DFT results

Formula & Case & Method & Remark & Result \\
\hline
ferroelectric Pca2_1 Hf$_{0.5}$Zr$_{0.5}$O$_{2}$(001) film sandwiched between Mo(110) electrodes under short-circuit conditions & 8 cation planes thick, ordered alloy, bcc Mo strained to fit the film, abrupt single-domain model, polarization counted from cubic fluorite, with Nb in place of all the outermost cations and 1/2 O added for each outermost cation at its top interface, polarized away from the top interface & TASK on r²SCAN+rVV10 geometries & not checked against measurements & change in electron barrier height at the top interface relative to the stoichiometric interface 0.59 eV \\
amorphous In-Ga-Zn-O (In:Ga:Zn = 3:1:1) & Ga atom (with a share of the trapped electrons; neighbours O at 1.92, 1.94 and 2.04 Å; nearest metal In at 2.76 Å; 1.43 Å from the defect) at an O vacancy with one H 2.8 Å away (charge -1; as H on metal; the missing O was bonded to 3 In and 1 Ga; the metals nearest to the vacant site are Ga at 1.4 Å, In at 2.0 Å, In at 2.5 Å, In at 3.6 Å and Ga at 3.9 Å) & HSE06 ΔSCF on r²SCAN geometries & not checked against measurements; a learned potential made the glass; metals trap two of the electrons, and in HSE06 such forms are almost never as stable as charge +1; without the cell's charged background, about 0.2 eV higher per unit of positive charge & Ga 2p core-level binding energy shift relative to the Ga average in the defect-free film -0.06 eV \\
P diffusion along the Σ5(210)[001] STGB in fcc Ir & - & r2SCAN & this method missed its lab check & E$_{segr}$ vs the solute in its ground-state site in bulk Ir (<0 = bound) -2.17 eV \\
wurtzite gallium nitride & interstitial ruthenium, charge +1, spin 1/2, about Cs symmetry, nucleus: N with 4 Ga at 1.90 to 2.07 Å and 1 Ru at 2.33 Å, 2.33 Å from the atom with the most spin & DD-PBE0 on HSE06 geometries & this charge is never the stable one & isotropic hyperfine parameter A$_{iso}$ of ¹⁴N 44.7 MHz; ¹⁴N anisotropic hyperfine constant b (A∥ = a + 2b) 3.54 MHz; ¹⁴N nuclear quadrupole coupling constant 0.69 MHz; Voronoi spin population of the atom 0.082 electrons \\